Calculated properties

When TiAl2 [P2/m] is calculated with DFT-r2SCAN, the mean density of states in a window of roughly ±0.2 eV centred on E_F is 0.502 states/eV per atom, the direction-averaged Drude plasma frequency is 3.956 eV and the ρ_0λ averaged over transport directions is 15.00 10⁻¹⁶ Ω m². When ordered Sr0.5Ca0.5O [I41/amd] is calculated with rigid-ion Morse (force field), the lowest zone-centre optic mode frequency (negative when imaginary) is 109.9 1/cm. When NaRbSe [P4/nmm] is calculated with PBEsol+SOC, the computed electronic band gap is 1.08 eV. When CaNi3ZnAl [P2/m] (-0.5% uniaxial strain parallel to [100]) is calculated with DFT-r2SCAN, the distance from Zn to its farthest first-shell neighbor is 2.596 Å and the mean transverse strain ε_trans is 0.144 %. When AgZn2AlSe3S [Cm] is calculated with DFT-HSE06, the computed electronic band gap is 2.43 eV. We ran DFT-r2SCAN on AlVO4 [C2/m] and found that its ΔE_f is -2.84 eV atom⁻¹. We ran optB88-vdW+SOC on TiIrCoIn [F-43m] and found that its total magnetic moment per atom is 0.25 μB/atom. When chalcopyrite ZnSiSb2 is calculated with GLLB-SC, the directionally averaged hole effective mass (harmonic mean) is 0.115 m₀. We ran BLYP on rhombohedral KNbO3 [R3m] (uniaxial strain ∥ [11-20]: +4.5%, transverse dimensions constant) and found that its computed lowest direct band-gap energy E_dir is 3.385 eV. We ran DFT-r2SCAN on Ga6P2AsSb3 [P3m1] (+1.2% uniaxial strain parallel to [0001]) and found that its lattice parameter a is 4.120 Å, its length of lattice vector c is 20.46 Å, its D_calc is 5.084 g cm⁻³, its average nearest-neighbour interatomic distance is 2.487 Å, its shortest Ga–neighbor distance in the first coordination shell is 2.379 Å and its distance from Ga to its farthest first-shell neighbor is 2.679 Å. We ran DFT-PBEsol on AuP [Imma] and found that its atomic volume is 19.9 Å^3/atom. We ran HSE06+D3(BJ) on HfTi4S4Se6 [P3m1] (-1.2% uniaxial strain along [1-100]) and found that its mean density of states in a window of roughly ±0.4 eV centred on E_F is 0.168 states/eV per atom, its energy relative to the unstrained structure is 1.227 meV/atom and its uniaxial normal stress (compression negative) is -1.702 GPa.